{"formula": "clean GaN(10-10) slab", "case": "band of the antisymmetric C-H stretch of CH3 bonded to N (mixed with the symmetric C-H stretch of CH3 bonded to N; the 3rd highest in wavenumber of 3 such; one mode per cell) at the reacting site after the step Hf(NMe2)4 → Hf(NMe2)3* + NMe2*, A_cell = 1.0 nm²", "xc": "rev-vdW-DF2", "remark": "the product may have lower forms", "harmonic frequency ω [cm-1]": 2863}
{"formula": "reaction cyclo[CH2CH2CHCHCH]* → CpH* + H* on Al-terminated D023-ZrAl3(110)", "xc": "optB88-vdW//rev-vdW-DF2", "remark": "not checked against measurements", "reaction energy with each species adsorbed separately [eV]": 0.25}
{"formula": "non-defective Al-O bond near the Al₂O₃-on-In₀.₅Ga₀.₅As(001) interface (As-terminated)", "case": "1.0 Å into the amorphous Al2O3 from interface 1, the upper As-terminated (001) face of In0.5Ga0.5As against Al2O3, total charge 0, reaction: Al-O + HCl → Al-Cl + H-O", "xc": "RPBE", "remark": "one path at one site in one model; the bonds that change differ from those named; an end point may not be fully relaxed; more than one step, with one saddle converged; not checked against measurements", "activation energy of the reverse reaction [eV]": 1.80}
{"formula": "pristine cobalt (0001) substrate", "case": "surface Co atom (bonded to 9 Co, and to S of the adsorbate; 0.1 Å above the adsorbate-free surface's top heavy atom; one of 3 alike) beside reacted COS (split into CO (on Co) and S (on Co)), adsorbed at an areal density of 1.19/nm²", "xc": "PBEsol ΔSCF on r2SCAN+rVV10 geometries", "remark": "its lab check passed, but had no case like this; other products may be lower; about the mean of a spin-split line", "Co 2p3/2 CLS relative to the substrate component [eV]": -0.10}
{"formula": "film of SiO₂ on (110) Si₀.₇₅Ge₀.₂₅ fully strained to Si", "case": "O atom (bonded to 1 H at 0.97 Å and 2 Si at 1.74 to 1.87 Å; bonded to the added H; 1.0 Å into the amorphous SiO2 from the interface) at interstitial H (charge +1; 1.2 Å into the amorphous SiO2 from the interface) in a stack", "xc": "HSE06 ΔSCF", "remark": "atoms' shifts narrowly missed their lab check; one small model of the interface", "ΔE_B(O 1s) relative to the same atom in the defect-free system [eV]": 3.41}
{"formula": "the reaction ScCp2Cl* → ScCpCl* + (Cp)* on Al/Sc-terminated Al3Sc(111) precovered with 10.3 Sc per nm²", "case": "2.03 nm² cell", "xc": "harmonic transition-state theory on rev-vdW-DF2", "remark": "this method missed its lab check on clean surfaces' barriers; the program warned about an electronic state; DFT didn't follow the whole path; may be too fast, as any rise to the separated fragments isn't counted", "log10 of the reactive sticking probability at 300 °C": 0.0}
{"formula": "hydroxylated monoclinic ZrO₂(-111) surface (4.5 bridging OH/nm²)", "case": "surface O atom (bonded to Zr, and to Zr of the adsorbate; accepting an H bond from O; 0.3 Å above the adsorbate-free surface's top heavy atom) beside the adsorbed product of the step O-Zr(C5H5)(NMe2)2* → O-Zr(C5H5)(NMeCH2)* + HNMe2 (earlier: ZrCp(NMe2)3 binds at O-H and loses NMe2 as HNMe2), adsorbed at an areal density of 0.75/nm²", "xc": "r2SCAN on r2SCAN+rVV10 geometries", "remark": "the product may have lower forms", "ground-state QTAIM charge of O [e]": -1.25, "final-state Bader charge of O, including the core-hole charge [e]": -0.77}
{"formula": "gaseous C6F6", "case": "name: hexafluorobenzene", "xc": "binary-encounter-Bethe (BEB) theory on G0W0 levels//ωB97X-D3(BJ)", "remark": "not checked against measurements", "energy of the electron-impact ionisation cross-section maximum [eV]": 105}
{"formula": "O atom in an interstitial position near the boundary between monoclinic HfO₂(001) and amorphous SiO₂", "case": "5.5 Å deep in the amorphous SiO₂ measured from interface #1, number of bonds: 1 to O for charge +2 e, 2 to Si for charge -2 e", "xc": "HSE06", "remark": "one site in one model; a metastable level; includes a wider rearrangement of the stack; not converged with the cell's size; its depth differs with its charge; this method missed its lab check", "ε(-1/-2) − E_VBM (monoclinic HfO₂) [eV]": 0.62, "E_C(m-HfO₂) − E(-1/-2) [eV]": 5.06, "E(-1/-2) − E_V, with E_V of amorphous SiO₂ [eV]": 1.17, "E_CBM(a-SiO₂) − ε(-1/-2) [eV]": 6.30}
{"formula": "H-terminated Ge(111)", "case": "neutral In atom on Ge's site, lateral cell area of 1.25 nm²", "xc": "rev-vdW-DF2//r2SCAN+rVV10", "remark": "r2SCAN+rVV10 missed its lab check", "segregation energy from the eighth atomic layer to the top atomic layer (negative if favourable) [eV]": 0.08, "segregation energy to the second atomic layer, referenced to the eighth layer (negative if favorable) [eV]": -0.03, "layer-8-to-layer-3 segregation energy, negative if favored [eV]": -0.07, "E_seg(8→4) (negative = favourable) [eV]": 0.00, "ΔE_seg, L8 → L1 plus desorption of that site's H as ½ H₂ (negative if favourable) [eV]": 0.24}
{"formula": "α-aluminum oxide", "case": "pair made of a Hf substitutional on Al and a F substitutional on O (HfAl–FO), charge +1, spin 1/2, about C1 symmetry, nucleus: Al with 6 O at 1.81 to 1.99 Å, 3.55 Å from the atom with the most spin", "xc": "r2SCAN on HSE06 geometries", "remark": "the isotropic part lacks core polarization", "a_iso(²⁷Al) [MHz]": 23.7, "b(²⁷Al) = (A_∥ − A_iso)/2 [MHz]": 1.38}
{"formula": "protolysis MoOF₄ + (CH₃)₂NNH₂ → MoO(CH₃N(CH₃)NH)F₃ + HF (gas phase)", "xc": "PBE0-D3(BJ)//ωB97X-D3(BJ)", "remark": "the same calculation in ωB97M-V missed its lab check on transition metals' reaction enthalpies", "enthalpy of reaction at 298 K [kJ/mol]": -31.3}
{"formula": "hafnium monocarbide", "sg": "Fm-3m, no. 225", "case": "vacancy-mediated Sn diffusion, Hf-substitutional, in a pair with V_Hf, rich limits at Δμ_i = 0 or zero vacancy formation energy, whichever is reached first, without other compounds", "xc": "RPBE on r2SCAN geometries", "remark": "the same calculation in r2SCAN missed its lab check; a lower resting form isn't counted; a lower path may be missing; diffusion in real samples may be far faster", "activation energy for diffusion including vacancy formation in the hafnium-rich limit [eV]": 11.30, "activation energy for diffusion including vacancy formation in the carbon-rich limit [eV]": 10.18}
{"formula": "gaseous Fe(O2CH)2", "case": "name: bis(formato)iron", "xc": "binary-encounter-Bethe (BEB) theory on G0W0 levels//ωB97X-D3(BJ)", "remark": "not checked against measurements", "ionization rate constant K_iz for Maxwellian electrons at T_e = 2 eV [m³/s]": 1.5e-16, "ionization rate constant K_iz for Maxwellian electrons at T_e = 3 eV [m³/s]": 1.5e-15, "ionization rate constant K_iz for Maxwellian electrons at T_e = 5 eV [m³/s]": 1.2e-14, "ionization rate constant K_iz for Maxwellian electrons at T_e = 10 eV [m³/s]": 7.2e-14}
{"formula": "H-terminated Ge(111) (one H per surface Ge atom)", "case": "ordered monolayer of the alkyne C14H26 (Ge-H* + R-C≡CH → Ge-CH=CHR*, R = dodecyl)", "xc": "r2SCAN+rVV10 on rev-vdW-DF2 geometries", "remark": "this kind of calculation missed its lab check", "molecular surface concentration (3.61 or 4.81, whichever has the lower energy per molecule) [molecules/nm²]": 4.81}
{"formula": "gaseous 2,3-dimethyl-1,3-butadiene (dmbd)", "case": "C atom (bonded to 3 C; one of 2 alike), one molecule in free space", "xc": "CCSD(T) with a fixed core hole on r2SCAN+rVV10 geometries", "XPS chemical shift of C 1s vs. C bonded to 4 H in CH₄(g) [eV]": -0.18}
{"formula": "(11-20) facet of α-AlF₃", "case": "reaction Al* + 3 F* + 2 HBr(g) → Al vacancy + AlFBr2(g) + 2 HF(g) at a top Al atom (originally bonded to 5 F), A = 1.39 nm² per surface cell", "xc": "HSE06-D3(BJ)//r2SCAN+rVV10", "remark": "r2SCAN+rVV10 missed its lab check on which materials etch", "total reaction energy per atom removed [eV]": 4.18}
{"formula": "O on N's site with added H near the interface of Si3N4 on the polar faces of Al0.25Ga0.75N", "case": "4.1 Å into the Al0.25Ga0.75N from interface 1, the metal face, (0001), of Al0.25Ga0.75N against Si3N4", "xc": "r2SCAN", "remark": "one site in one model; the passivant doesn't stay bonded at the defect; not checked against measurements", "H binding energy, interstitial reference 5.8 Å into the Al₀.₂₅Ga₀.₇₅N (positive = bound), n-type limit with E_F at the Al₀.₂₅Ga₀.₇₅N CBM [eV]": 0.93}
{"formula": "argutite (germania)", "case": "C substitutional on O (CO), -1 charge state with 1 unpaired e⁻", "xc": "r2SCAN", "off-center displacement of C [Å]": 0.03}
{"formula": "magnesium aluminum oxide", "sg": "Fd-3m, no. 227", "case": "spinel lattice, stretched along [110], with transverse and shear stresses relaxed", "xc": "r2SCAN", "remark": "past the first instability in r2SCAN", "volumetric strain at a tensile strain of 32.5% [%]": 8.7, "volumetric strain at a tensile strain of 35% [%]": 10.1, "volumetric strain at a tensile strain of 37.5% [%]": 11.4, "volumetric strain at a tensile strain of 40% [%]": 12.9}
{"formula": "substitutional aluminum (Al_Hf) near the interface in an amorphous HfO₂-on-Al₂O₃ stack, both layers amorphous", "case": "2.2 Å into the amorphous HfO2 from interface 2, at a site bonded to 6 O, Fermi level at the VBM of amorphous HfO2, against fcc Al and hcp Hf", "xc": "HISS", "remark": "one site in one model; not converged with the cell's size; a hybrid's energy for a metal is a doubtful reference; not checked against measurements", "E_form(q = +1) [eV]": 2.01, "E_form(q = 0) [eV]": 4.20, "E_form(q = -1) [eV]": 6.08}
{"formula": "amorphous Ga-Zn oxide (Ga:Zn = 1:5)", "case": "Zn atom (bonded to 4 O; 2.92 Å from the defect) at an O vacancy (charge 0; the missing O was bonded to 4 Zn; nearest metals Zn at 1.5 Å, Zn at 1.7 Å, Zn at 2.4 Å, Zn at 2.9 Å and Zn at 3.0 Å)", "xc": "HSE06 on r2SCAN geometries", "remark": "such values missed their lab check; a learned potential made the glass; includes a lasting rearrangement of the glass; the sign means little, as η is near 1", "⁶⁷Zn NMR quadrupolar coupling parameter C_Q [MHz]": -46.3}
{"formula": "α-cristobalite SiO₂(101) surface with 4.9 single silanol groups per nm²", "case": "O atom (in C2H7O3Si; bonded to H and O; accepting an H bond from O, donating an H bond to O) of the adsorbed product of the step O-SiHMe2* + O3 → O-SiMe2(OOOH)* (earlier: SiH2Me2 binds at O-H and loses H as H2), adsorbed at an areal density of 0.61/nm²", "xc": "PBEsol ΔSCF on r2SCAN+rVV10 geometries", "remark": "not checked against measurements; the product may have lower forms; less sure, as electrons probably drifted into a level that the hole pulls down", "O 1s BE shift (reference: O attached to O in O₃ vapor) [eV]": -2.47}
{"formula": "amorphous gallium zinc oxide with an atomic Ga:Zn ratio of 2:1", "case": "O atom (neighbours Ga at 1.80 Å (which has 4 O), Ga at 1.81 Å (4 O), Zn at 2.01 Å (4 O)), defect-free quenched configuration #3, spectral broadening 1 eV, measured ZnO peak used as the energy calibration standard", "xc": "r2SCAN with a full core hole", "remark": "not checked against measurements; a learned potential made the glass", "O K-edge σ_abs at peak 1 of 3 [Mb]": 1.10, "cross section at the 2nd of 3 maxima in the O K-edge NEXAFS [Mb]": 1.08, "maximum cross-section of the 3rd of 3 peaks in the O K-edge absorption spectrum [Mb]": 0.42}
{"formula": "amorphous indium gallium oxide with an atomic In:Ga ratio of 1:1", "case": "O atom (bonded to 1 In and 2 Ga at 1.85 to 2.16 Å), pristine, quenched model 8", "xc": "r2SCAN with semicore states", "remark": "such values missed their lab check; a learned potential made the glass; the sign means little, as η is near 1", "¹⁷O C_Q [MHz]": -4.61}
{"formula": "magnesia", "case": "Pd substitutional on Mg (PdMg), charge -1, spin 1/2, about D4h symmetry, nucleus: O with 5 Mg at 1.92 to 2.08 Å and 1 Pd at 2.38 Å, 2.38 Å from the atom with the most spin, mean of 2 alike", "xc": "PBEsol on HSE06 geometries", "isotropic hyperfine interaction with the oxygen-17 nucleus [MHz]": 6.47, "anisotropic ¹⁷O hyperfine coupling constant b (A∥ = a + 2b) [MHz]": -0.07, "C_Q(¹⁷O) [MHz]": 0.56, "Voronoi spin population of the atom [electrons]": -0.006}
{"formula": "Ru(EtCp)2 adsorbed on bare β-Ga2O3(010)", "case": "adsorbed without dissociation, 0.73/nm²", "xc": "r2SCAN+rVV10", "remark": "the surface is metastable, as it has a lower form", "adsorbate net charge from Bader analysis [e]": 0.19, "vacuum-level change caused by the adsorbate [eV]": -1.36}
{"formula": "4H-silicon carbide", "case": "pair made of a Ti substitutional on Si and a P substitutional on C (TiSi–PC), 4H polytype, charge 0, spin 1/2, on the quasi-cubic site of C and the quasi-cubic site of Si, about Cs symmetry, nucleus: Si with 3 C at 1.86 to 1.87 Å and 1 P at 2.15 Å, 3.76 Å from the atom with the most spin, mean of 2 alike", "xc": "HSE06", "remark": "not fully relaxed; the isotropic part lacks core polarization", "isotropic hyperfine constant a(²⁹Si) [MHz]": -20.7, "b(²⁹Si) (A∥ = a + 2b) [MHz]": -1.45}
{"formula": "monoclinic hafnia", "sg": "P2₁/c, no. 14", "case": "pair made of a W substitutional on Hf and a Ba substitutional on Hf (WHf–BaHf), charge -1, spin 1/2, about C1 symmetry, nucleus: Hf with 7 O at 2.06 to 2.19 Å, 3.24 Å from the atom with the most spin", "xc": "DD-PBE0 on HSE06 geometries", "Voronoi spin population of the atom [electrons]": 0.004}
{"formula": "Si₀.₅Ge₀.₅(100) passivated with OH on the Si end and H on the Ge end of every dimer, switching sides from one dimer to the next in the row", "case": "Cl atom (bonded to H and 3 F) of intact adsorbed ClF3, adsorbed at an areal density of 0.82/nm²", "xc": "r2SCAN on r2SCAN+rVV10 geometries", "remark": "one random arrangement of the alloy; at best metastable, as a reacted form is lower", "ground-state QTAIM charge of Cl [e]": 0.94}
{"formula": "B₂H₆/hydroxylated wz-ZnO(0001) with a bridging OH coverage of 5.6 nm⁻²", "case": "adsorbed without dissociation, 0.92/nm²", "xc": "ωB97M-V//r2SCAN+rVV10", "remark": "not checked against measurements; the slab has an unscreened polarization field; at best metastable, as a reacted form is lower in r2SCAN+rVV10", "adsorption energy, negative when adsorption is favourable [eV]": -0.41}
{"formula": "gas-phase formation of Nb(NH₂)₄Cl and HCl from Nb(NH₂)₃Cl₂ and NH₃ by protonolysis", "xc": "ωB97X-D3(BJ)", "r(Nb–Cl) of the reacting bond in the first reactant [Å]": 2.31, "MBO of the reacting Nb–Cl bond in reactant 1": 0.98, "Hirshfeld charge of Nb in the first reactant [e]": 0.84, "internuclear distance of the reacting H–N bond in the second reactant [Å]": 1.01, "Mayer bond index for the H-N bond that reacts in the second reactant": 1.00}